Computed values

Within r2SCAN+rVV10, a free-standing 2D crystal of WTe₂ (tungsten telluride) is found to have an electron affinity of 3.7 eV.